{"compound": "gaseous Sr(C11H14F6NO3)2 (C11H14F6NO3 has SMILES CCOCCOCCN=C(C=C([O-])C(F)(F)F)C(F)(F)F)", "system": "from the crystal with space group P21, 4 formula units per primitive cell, hypothetical packing copied from the Ba analogue", "method": "rev-vdW-DF2", "dipole moment [D]": 11.72, "average Sr-O bond distance [Å]": 2.573, "average Sr-N bond distance [Å]": 2.762}
{"compound": "gaseous ZnC12H37N5Si3, the monomer of Zn2(C6H19N4Si)2(hmds)2 (C6H19N4Si has SMILES CN(C)[Si]([NH-])(N(C)C)N(C)C)", "system": "from the crystal with space group P21/c, 2 formula units per primitive cell", "method": "rev-vdW-DF2", "dipole moment [D]": 1.31}